formula; space group; system; method; remark; result
MgRu2O6; P42/mnm; -; r²SCAN; -; bulk modulus 203 GPa
CaIr4Si3; P4/mmm; -; anisotropic Eliashberg theory in r²SCAN; -; superconducting temperature by anisotropic Eliashberg theory in r2SCAN 0.0 K
monoclinic Sr₅Si₂N₆; C2/c, No. 15; -; r²SCAN; -; computed band gap 1.83 eV
orthorhombic Mg₂CdIn₅(041) slab; Pbam, No. 55; -; r²SCAN; -; surface energy 0.41 J/m2
monoclinic ScSbS₃; P2₁/m, No. 11; -; r²SCAN+rVV10 with the gap of HSE06, with independent particles; -; highest principal refractive index at 1550 nm 3.11
rhombohedral Sr₃ScRhO₆; R3̄c, No. 167; -; r²SCAN+rVV10; -; volume 13.4 Å³/atom
orthorhombic CaLaGe₃; Fmmm, No. 69; wavelength: 555, thickness: 200; PBEsol, for the best-conducting or the mean polarisation; above a zero of ε1 at 0.38 eV that is too damped to count; energy of the lowest plasmon for the best-conducting or the mean polarisation 12.90 eV
hexagonal BaPtSb; P6̄m2, No. 187; -; Ziman's formula (on r²SCAN's electron-phonon coupling, with PBEsol's spin-orbit correction); -; rise of the phonon-limited resistivity with temperature at 300 K in r2SCAN, with any correction for spin-orbit coupling 0.341 % per K
tetragonal DyCo₂Ge₂; I4/mmm, No. 139; -; PBEsol; -; bulk modulus 146 GPa
rhombohedral YHfN₂; R3̄m, No. 166; -; r²SCAN; -; volume 12.9 Å³/atom
monoclinic HgCd₂S₃; Cc, No. 9; -; phonons at Γ and the response to a field (r²SCAN+rVV10); -; "static permittivity, as AMSET was given it 12.1; polar phonon's effective energy 26 meV"
monoclinic Na₅UO₅; C2/m, No. 12; -; Boltzmann equation in r²SCAN; without scattering by spins; "ratio of the best direction's lattice thermal conductivity to the worst's at 300 K by the Boltzmann equation in r2SCAN 1.51; lattice thermal conductivity in its worst direction at 300 K by the Boltzmann equation in r2SCAN 4.33 W/(m K); mean lattice thermal conductivity in r2SCAN at 300 K 5.51 W/(m K)"